Relaxed structures from a DFT study of Ti substituting for Al at the coincidence interface of RuAl(110) with Si-terminated 3C-SiC(111)

They can include metastable forms and reference structures, such as a clean host or a free molecule. Learned potentials proposed many of the starting structures, and made any amorphous part.

A periodic cell (Al77C80Ru78Si80Ti), relaxed in r2SCAN with the first 66 atoms held:
316
Lattice="-8.9482 8.4365 0 -5.9655 -12.6547 0 -0.5415 -0.1772 22.9711" pbc="T T T"
Si -8.289 -10.577 20.204
Si -5.266 -9.76 20.234
Si -10.53 -8.459 20.198
Si -4.512 -6.818 20.2
Si -12.781 -6.377 20.186
Si -9.772 -5.571 20.23
Si -6.78 -4.674 20.187
Si -14.988 -4.277 20.176
Si -3.815 -3.89 20.176
Si -11.979 -3.455 20.225
Si -9.026 -2.583 20.207
Si -6.049 -1.75 20.206
Si -3.044 -0.958 20.249
Si -11.249 -0.465 20.199
Si -8.294 0.38 20.213
Si -5.274 1.254 20.211
Si -10.504 2.497 20.154
Si -7.533 3.328 20.23
Si -9.776 5.386 20.202
Si -7.515 -7.658 20.253
C -7.003 -9.369 20.807
C -9.242 -7.257 20.842
C -3.278 -5.556 20.793
C -11.516 -5.171 20.834
C -8.513 -4.281 20.769
C -5.529 -3.414 20.829
C -2.553 -2.675 20.818
C -10.742 -2.168 20.755
C -12.961 -0.067 20.777
C -10.011 0.809 20.804
C -7.011 1.589 20.839
C -9.258 3.713 20.79
C -6.299 4.602 20.774
C -8.579 6.693 20.828
C -6.235 -6.356 20.936
C -13.73 -3.068 20.883
C -7.768 -1.312 20.882
C -4.812 -0.457 20.858
C -1.851 0.372 20.894
C -4.04 2.533 20.858
Ru -6.372 -0.106 22.499
Ru -6.388 -4.475 22.636
Ru -15.377 -4.432 22.608
Ru -3.488 -0.151 22.619
Ru -9.481 -8.559 22.699
Ru -6.478 -8.618 22.744
Ru -3.326 -4.41 22.695
Ru -9.369 -4.341 22.678
Ru -9.439 -0.077 22.74
Al -11.008 1.851 22.734
Al -10.937 -6.439 22.801
Ru -12.351 -4.352 22.76
Al -4.968 -2.362 22.795
Al -2.024 -2.256 22.817
Al -10.909 -2.214 22.808
Al -7.884 -2.237 22.832
Al -7.847 1.945 22.787
Ru -6.439 4.141 22.818
Al -7.944 6.161 22.79
Al -7.885 -10.7 22.891
Al -7.975 -6.51 22.857
Al -4.991 -6.472 22.894
Al -13.923 -2.303 22.874
Ru -12.575 -0.149 22.872
Al -4.851 2.02 22.853
Ru -9.382 3.953 22.886
Al -7.369 -4.184 1.833
Al -4.39 -4.203 1.838
Ru -5.879 -2.085 1.836
Al -4.42 0.02 1.849
Ru -8.899 2.182 1.821
Ru -8.884 6.322 1.835
Ru -5.903 -10.546 1.91
Al -10.32 -8.411 1.905
Al -7.413 -8.409 1.864
Ru -11.862 -6.303 1.892
Ru -8.898 -6.27 1.887
Ru -5.915 -6.303 1.929
Al -13.359 -4.201 1.9
Al -10.402 -4.169 1.912
Ru -11.871 -2.058 1.888
Ru -8.868 -2.085 1.859
Ru -2.933 -2.063 1.863
Al -10.33 0.02 1.907
Al -7.374 0.029 1.859
Al -1.396 0.001 1.888
Ru -11.862 2.106 1.899
Ru -5.878 2.128 1.854
Ru -2.895 2.097 1.906
Al -4.476 -8.419 1.986
Al -7.352 4.248 1.987
Al -10.452 4.257 1.953
Al -7.369 -10.54 4.032
Ru -8.863 -8.421 3.99
Ru -5.923 -8.42 4.026
Al -10.387 -6.302 3.992
Al -7.397 -6.297 4.004
Al -4.391 -6.31 4.021
Ru -14.844 -4.21 3.997
Ru -11.881 -4.195 3.998
Ru -8.874 -4.186 3.973
Ru -5.888 -4.19 3.967
Ru -2.941 -4.193 4.003
Al -13.359 -2.082 4.037
Al -10.379 -2.077 3.995
Al -7.382 -2.078 3.982
Al -4.397 -2.081 4.003
Al -1.426 -2.092 4
Ru -11.859 0.031 4.017
Ru -8.874 0.037 3.977
Ru -5.896 0.022 3.958
Ru -2.909 0.013 3.986
Al -10.37 2.137 4.015
Al -7.411 2.137 3.978
Al -4.404 2.126 4.004
Ru -8.901 4.24 4.001
Ru -5.881 4.235 3.994
Al -7.405 6.339 3.995
Al -10.374 -8.426 6.073
Al -7.382 -8.425 6.114
Al -4.404 -8.413 6.116
Ru -11.885 -6.299 6.103
Ru -8.884 -6.31 6.082
Ru -5.884 -6.311 6.124
Al -13.37 -4.189 6.11
Al -10.375 -4.194 6.054
Al -7.389 -4.202 6.063
Al -4.397 -4.196 6.112
Ru -11.862 -2.073 6.146
Ru -8.896 -2.084 6.092
Ru -5.887 -2.099 6.098
Al -10.373 0.034 6.104
Al -7.393 0.019 6.075
Al -4.399 0.009 6.069
Al -1.415 0.014 6.115
Ru -8.892 2.146 6.142
Ru -5.922 2.124 6.082
Ru -2.903 2.109 6.108
Al -10.384 4.24 6.117
Al -7.401 4.239 6.066
Ru -8.888 6.341 6.145
Ru -5.89 -10.524 6.169
Ru -2.895 -2.092 6.152
Ru -11.862 2.148 6.16
Ru -8.903 -4.183 8.147
Al -7.41 -2.077 8.123
Al -4.445 2.111 8.104
Al -7.393 -10.555 8.246
Ru -8.885 -8.452 8.173
Al -10.356 -6.319 8.153
Ti -7.417 -6.324 8.213
Ru -14.851 -4.227 8.248
Ru -11.834 -4.197 8.174
Ru -5.92 -4.214 8.195
Al -4.382 -2.119 8.239
Al -10.391 -2.032 8.244
Ru -5.868 -0.005 8.152
Ru -2.926 -0.024 8.242
Ru -8.88 0.055 8.2
Al -7.371 2.132 8.238
Ru -8.864 4.266 8.235
Ru -5.928 4.256 8.152
Ru -5.887 -8.403 8.257
Al -4.425 -6.289 8.306
Ru -2.901 -4.187 8.277
Al -13.308 -2.082 8.284
Al -1.415 -2.091 8.342
Ru -11.878 0.097 8.251
Al -10.355 2.156 8.324
Al -7.397 6.376 8.284
Al -10.416 -8.425 10.107
Al -7.433 -8.512 10.205
Al -7.515 -4.211 10.189
Al -4.507 -4.199 10.166
Al -13.24 -4.122 10.189
Al -10.31 -4.087 10.209
Al -10.388 0.082 10.237
Al -7.285 0.051 10.186
Al -10.254 4.213 10.229
Al -7.35 4.265 10.205
Al -4.417 -8.432 10.295
Ru -11.809 -6.304 10.347
Ru -5.989 -2.112 10.254
Ru -8.82 -2.05 10.3
Al -4.445 -0.133 10.279
Al -1.483 0.046 10.26
Ru -5.731 2.087 10.322
Ru -3.002 2.093 10.336
Ru -5.873 -10.543 10.368
Ru -9.046 -6.326 10.394
Ru -11.805 -2.053 10.458
Ru -8.767 2.083 10.535
Ru -11.961 2.221 10.652
Ru -6.069 -6.283 10.809
Ru -8.815 6.542 10.786
Ru -2.89 -2.296 10.856
Si -10.401 2.405 12.533
Si -8.297 -10.536 12.599
Si -5.364 -9.769 12.587
Si -4.508 -6.827 12.612
Si -12.737 -6.385 12.557
Si -9.751 -5.5 12.588
Si -15.009 -4.198 12.626
Si -12 -3.296 12.619
Si -9.043 -2.539 12.628
Si -6.072 -1.656 12.576
Si -11.319 -0.584 12.638
Si -5.357 1.327 12.62
Si -7.616 3.247 12.615
Si -10.572 -8.49 12.669
Si -7.587 -7.573 12.651
Si -6.783 -4.63 12.679
Si -3.852 -3.78 12.654
Si -3.123 -0.774 12.704
Si -8.336 0.482 12.655
Si -9.812 5.432 12.669
C -3.279 -5.508 13.135
C -6.281 -6.351 13.211
C -11.514 -5.061 13.199
C -2.588 -2.519 13.217
C -8.525 6.717 13.176
C -7.073 -9.273 13.285
C -9.317 -7.204 13.285
C -8.521 -4.238 13.289
C -5.555 -3.369 13.292
C -13.754 -2.989 13.308
C -7.795 -1.248 13.269
C -4.844 -0.387 13.289
C -13.042 -0.076 13.276
C -1.823 0.424 13.289
C -10.079 0.742 13.31
C -4.065 2.514 13.338
C -9.321 3.759 13.3
C -6.351 4.575 13.252
C -10.733 -2.172 13.408
C -7.062 1.651 13.384
Si -3.299 -5.539 15.107
Si -11.521 -5.091 15.125
Si -8.541 6.705 15.134
Si -7.061 -9.297 15.171
Si -9.293 -7.207 15.181
Si -6.287 -6.37 15.157
Si -8.534 -4.245 15.172
Si -5.56 -3.392 15.17
Si -13.763 -2.987 15.177
Si -2.598 -2.548 15.162
Si -10.762 -2.156 15.232
Si -7.798 -1.277 15.167
Si -4.829 -0.418 15.175
Si -13.025 -0.058 15.162
Si -1.83 0.408 15.178
Si -10.045 0.777 15.178
Si -7.053 1.657 15.219
Si -4.063 2.509 15.205
Si -9.303 3.752 15.169
Si -6.32 4.591 15.151
C -5.036 -5.106 15.738
C -6.549 -10.994 15.798
C -8.779 -8.885 15.828
C -5.799 -8.054 15.795
C -11.036 -6.786 15.769
C -8.023 -5.949 15.779
C -13.266 -4.694 15.763
C -10.268 -3.861 15.82
C -7.285 -2.981 15.795
C -4.314 -2.125 15.784
C -12.513 -1.738 15.815
C -1.329 -1.307 15.761
C -9.518 -0.889 15.832
C -6.547 -0.034 15.833
C -3.558 0.809 15.82
C -11.781 1.218 15.769
C -8.804 2.063 15.802
C -5.802 2.921 15.82
C -11.044 4.185 15.75
C -8.052 5.017 15.773
Si -6.546 -10.997 17.686
Si -8.778 -8.885 17.711
Si -5.791 -8.065 17.699
Si -11.03 -6.793 17.672
Si -8.025 -5.957 17.688
Si -5.042 -5.116 17.653
Si -13.26 -4.691 17.666
Si -10.269 -3.855 17.706
Si -7.286 -2.99 17.683
Si -4.31 -2.147 17.684
Si -12.505 -1.737 17.697
Si -1.329 -1.32 17.68
Si -9.52 -0.885 17.698
Si -6.544 -0.033 17.709
Si -3.559 0.806 17.705
Si -11.769 1.211 17.666
Si -8.785 2.058 17.683
Si -5.796 2.924 17.694
Si -11.033 4.171 17.659
Si -8.044 5.006 17.676
C -8.276 -10.592 18.323
C -5.285 -9.767 18.322
C -10.515 -8.471 18.302
C -7.51 -7.631 18.341
C -4.549 -6.796 18.301
C -12.774 -6.378 18.291
C -9.767 -5.551 18.32
C -6.77 -4.694 18.287
C -15.005 -4.264 18.29
C -3.814 -3.846 18.277
C -12.016 -3.442 18.313
C -9.007 -2.582 18.315
C -6.037 -1.73 18.321
C -3.063 -0.897 18.335
C -11.254 -0.471 18.292
C -8.276 0.371 18.324
C -5.285 1.233 18.326
C -10.524 2.476 18.271
C -7.533 3.311 18.312
C -9.779 5.423 18.289

A periodic cell (Al77C80Ru78Si80Ti), relaxed in r2SCAN with the first 66 atoms held:
316
Lattice="-8.9482 8.4365 0 -5.9655 -12.6547 0 -0.5415 -0.1772 22.9711" pbc="T T T"
Si -8.289 -10.577 20.204
Si -5.266 -9.76 20.234
Si -10.53 -8.459 20.198
Si -4.512 -6.818 20.2
Si -12.781 -6.377 20.186
Si -9.772 -5.571 20.23
Si -6.78 -4.674 20.187
Si -14.988 -4.277 20.176
Si -3.815 -3.89 20.176
Si -11.979 -3.455 20.225
Si -9.026 -2.583 20.207
Si -6.049 -1.75 20.206
Si -3.044 -0.958 20.249
Si -11.249 -0.465 20.199
Si -8.294 0.38 20.213
Si -5.274 1.254 20.211
Si -10.504 2.497 20.154
Si -7.533 3.328 20.23
Si -9.776 5.386 20.202
Si -7.515 -7.658 20.253
C -7.003 -9.369 20.807
C -9.242 -7.257 20.842
C -3.278 -5.556 20.793
C -11.516 -5.171 20.834
C -8.513 -4.281 20.769
C -5.529 -3.414 20.829
C -2.553 -2.675 20.818
C -10.742 -2.168 20.755
C -12.961 -0.067 20.777
C -10.011 0.809 20.804
C -7.011 1.589 20.839
C -9.258 3.713 20.79
C -6.299 4.602 20.774
C -8.579 6.693 20.828
C -6.235 -6.356 20.936
C -13.73 -3.068 20.883
C -7.768 -1.312 20.882
C -4.812 -0.457 20.858
C -1.851 0.372 20.894
C -4.04 2.533 20.858
Ru -6.372 -0.106 22.499
Ru -6.388 -4.475 22.636
Ru -15.377 -4.432 22.608
Ru -3.488 -0.151 22.619
Ru -9.481 -8.559 22.699
Ru -6.478 -8.618 22.744
Ru -3.326 -4.41 22.695
Ru -9.369 -4.341 22.678
Ru -9.439 -0.077 22.74
Al -11.008 1.851 22.734
Al -10.937 -6.439 22.801
Ru -12.351 -4.352 22.76
Al -4.968 -2.362 22.795
Al -2.024 -2.256 22.817
Al -10.909 -2.214 22.808
Al -7.884 -2.237 22.832
Al -7.847 1.945 22.787
Ru -6.439 4.141 22.818
Al -7.944 6.161 22.79
Al -7.885 -10.7 22.891
Al -7.975 -6.51 22.857
Al -4.991 -6.472 22.894
Al -13.923 -2.303 22.874
Ru -12.575 -0.149 22.872
Al -4.851 2.02 22.853
Ru -9.382 3.953 22.886
Al -7.369 -4.183 1.831
Al -4.391 -4.202 1.836
Ru -5.881 -2.083 1.836
Ru -8.901 2.182 1.821
Ru -8.887 6.322 1.835
Ru -5.908 -10.547 1.912
Al -10.323 -8.412 1.906
Al -7.417 -8.41 1.864
Ru -11.861 -6.304 1.896
Ru -8.899 -6.27 1.889
Ru -5.919 -6.303 1.93
Al -13.361 -4.202 1.898
Al -10.405 -4.17 1.91
Ru -11.874 -2.06 1.888
Ru -8.87 -2.087 1.86
Ru -2.935 -2.062 1.864
Al -10.332 0.019 1.903
Al -7.376 0.028 1.861
Al -4.422 0.02 1.856
Al -1.401 0.001 1.89
Ru -11.868 2.104 1.903
Ru -5.879 2.127 1.855
Ru -2.897 2.097 1.907
Al -4.481 -8.421 1.983
Al -7.351 4.247 1.99
Al -10.456 4.255 1.954
Al -7.382 -10.542 4.043
Ru -8.87 -8.424 3.99
Ru -5.929 -8.426 4.02
Al -10.377 -6.304 4.006
Al -7.4 -6.3 4.011
Al -4.412 -6.313 4.037
Ru -14.849 -4.212 3.995
Ru -11.884 -4.199 3.997
Ru -8.879 -4.185 3.967
Ru -5.891 -4.189 3.961
Ru -2.949 -4.196 4.004
Al -13.364 -2.085 4.03
Al -10.385 -2.079 3.994
Al -7.383 -2.079 3.986
Al -4.402 -2.079 4.006
Al -1.43 -2.095 4.003
Ru -11.866 0.03 4.013
Ru -8.881 0.037 3.974
Ru -5.901 0.021 3.965
Ru -2.914 0.011 3.994
Al -10.376 2.136 4.009
Al -7.408 2.135 3.986
Al -4.408 2.121 4.013
Ru -8.904 4.237 4.001
Ru -5.882 4.233 4
Al -7.412 6.336 3.996
Al -10.376 -8.422 6.078
Al -7.387 -8.433 6.109
Al -4.419 -8.41 6.113
Ru -11.89 -6.3 6.099
Ru -8.873 -6.305 6.099
Ru -5.913 -6.313 6.145
Al -13.382 -4.195 6.11
Al -10.378 -4.192 6.054
Al -7.393 -4.188 6.051
Al -4.412 -4.204 6.112
Ru -11.875 -2.075 6.141
Ru -8.903 -2.08 6.088
Ru -5.889 -2.093 6.11
Al -10.383 0.032 6.099
Al -7.404 0.022 6.07
Al -4.41 0.007 6.082
Al -1.417 0.01 6.111
Ru -8.904 2.144 6.134
Ru -5.914 2.117 6.108
Ru -2.921 2.099 6.134
Al -10.391 4.24 6.112
Al -7.404 4.231 6.068
Ru -8.893 6.338 6.148
Ru -5.894 -10.531 6.163
Ru -2.906 -2.095 6.161
Ru -11.868 2.145 6.15
Ru -8.902 -4.208 8.133
Al -7.421 -2.099 8.127
Al -7.39 -10.548 8.232
Ru -8.886 -8.433 8.16
Ru -5.9 -8.386 8.25
Al -10.364 -6.321 8.151
Ru -11.852 -4.199 8.168
Ru -5.94 -4.245 8.193
Al -10.398 -2.055 8.225
Al -4.392 -2.148 8.249
Ru -8.889 0.041 8.194
Ru -5.881 -0.009 8.191
Ru -11.885 0.082 8.241
Al -7.401 2.133 8.217
Al -4.45 2.114 8.177
Ru -8.874 4.262 8.226
Ru -5.936 4.255 8.159
Al -7.426 -6.331 8.276
Al -4.424 -6.299 8.291
Ru -14.868 -4.232 8.256
Ru -2.903 -4.203 8.273
Al -13.333 -2.077 8.285
Al -1.422 -2.102 8.347
Ru -2.947 -0.044 8.263
Al -10.365 2.142 8.312
Al -7.401 6.374 8.284
Al -10.403 -8.467 10.112
Al -7.431 -8.479 10.191
Al -7.533 -4.219 10.181
Al -4.516 -4.227 10.156
Al -13.246 -4.128 10.194
Al -10.324 -4.104 10.194
Al -7.345 0.018 10.201
Al -10.404 0.078 10.23
Al -10.251 4.194 10.224
Al -7.377 4.291 10.202
Al -4.43 -8.44 10.284
Ru -11.805 -6.318 10.35
Ru -8.856 -2.064 10.281
Ru -5.989 -2.134 10.253
Ti -4.5 -0.066 10.332
Al -1.5 0.026 10.282
Ru -5.851 2.11 10.335
Ru -2.927 2.113 10.315
Ru -5.889 -10.547 10.371
Ru -9.057 -6.315 10.372
Ru -11.808 -2.061 10.454
Ru -8.79 2.078 10.526
Ru -11.967 2.205 10.637
Ru -6.08 -6.287 10.822
Ru -2.892 -2.35 10.847
Ru -8.818 6.529 10.776
Si -10.401 2.404 12.53
Si -8.309 -10.545 12.597
Si -5.36 -9.774 12.589
Si -4.505 -6.828 12.607
Si -12.731 -6.381 12.559
Si -9.744 -5.507 12.581
Si -14.999 -4.193 12.631
Si -11.993 -3.297 12.62
Si -9.035 -2.536 12.617
Si -6.067 -1.656 12.566
Si -11.315 -0.583 12.638
Si -5.363 1.357 12.621
Si -7.596 3.256 12.616
Si -10.562 -8.477 12.676
Si -7.587 -7.582 12.655
Si -6.782 -4.626 12.675
Si -3.848 -3.784 12.65
Si -3.083 -0.772 12.686
Si -8.334 0.483 12.66
Si -9.804 5.429 12.664
C -3.276 -5.509 13.135
C -6.28 -6.351 13.202
C -11.506 -5.061 13.199
C -2.58 -2.521 13.213
C -4.825 -0.376 13.236
C -8.52 6.719 13.174
C -7.071 -9.28 13.284
C -9.307 -7.201 13.297
C -8.519 -4.237 13.283
C -5.55 -3.367 13.286
C -13.744 -2.988 13.313
C -7.786 -1.247 13.267
C -13.039 -0.076 13.273
C -1.806 0.425 13.303
C -10.077 0.743 13.31
C -4.067 2.523 13.344
C -9.311 3.756 13.291
C -6.341 4.583 13.262
C -10.726 -2.17 13.404
C -7.065 1.656 13.389
Si -3.296 -5.54 15.105
Si -11.515 -5.09 15.125
Si -8.537 6.705 15.134
Si -7.058 -9.298 15.171
Si -9.288 -7.205 15.186
Si -6.285 -6.369 15.153
Si -8.531 -4.245 15.167
Si -5.557 -3.391 15.164
Si -13.757 -2.987 15.18
Si -2.591 -2.549 15.157
Si -10.757 -2.155 15.23
Si -7.791 -1.277 15.163
Si -4.817 -0.412 15.152
Si -13.022 -0.058 15.16
Si -1.82 0.408 15.181
Si -10.042 0.777 15.179
Si -7.051 1.661 15.222
Si -4.061 2.514 15.206
Si -9.298 3.752 15.165
Si -6.315 4.595 15.157
C -5.034 -5.105 15.734
C -11.039 4.184 15.747
C -6.543 -10.993 15.802
C -8.775 -8.884 15.831
C -5.797 -8.053 15.793
C -11.031 -6.783 15.774
C -8.018 -5.947 15.779
C -13.262 -4.694 15.764
C -10.264 -3.859 15.819
C -7.281 -2.981 15.792
C -4.31 -2.12 15.77
C -12.507 -1.737 15.815
C -1.325 -1.309 15.764
C -9.512 -0.888 15.829
C -6.536 -0.033 15.821
C -3.553 0.81 15.813
C -11.778 1.218 15.769
C -8.802 2.063 15.803
C -5.8 2.924 15.824
C -8.05 5.018 15.773
Si -6.543 -10.997 17.687
Si -8.775 -8.885 17.712
Si -5.789 -8.064 17.698
Si -11.027 -6.791 17.674
Si -8.022 -5.956 17.688
Si -5.04 -5.115 17.651
Si -13.258 -4.691 17.667
Si -10.267 -3.854 17.705
Si -7.284 -2.99 17.681
Si -4.308 -2.144 17.678
Si -12.501 -1.736 17.696
Si -1.327 -1.321 17.68
Si -9.516 -0.885 17.696
Si -6.538 -0.033 17.703
Si -3.557 0.805 17.701
Si -11.767 1.211 17.665
Si -8.783 2.058 17.684
Si -5.795 2.925 17.696
Si -11.031 4.171 17.657
Si -8.043 5.006 17.677
C -8.275 -10.593 18.323
C -5.283 -9.766 18.322
C -10.513 -8.47 18.304
C -7.508 -7.631 18.341
C -4.547 -6.795 18.3
C -12.773 -6.378 18.292
C -9.765 -5.55 18.32
C -6.767 -4.693 18.287
C -15.003 -4.264 18.291
C -3.813 -3.844 18.272
C -12.013 -3.442 18.313
C -9.005 -2.581 18.314
C -6.034 -1.729 18.318
C -3.061 -0.896 18.333
C -11.251 -0.47 18.292
C -8.271 0.371 18.321
C -5.282 1.233 18.325
C -10.523 2.477 18.271
C -7.531 3.312 18.313
C -9.777 5.423 18.29
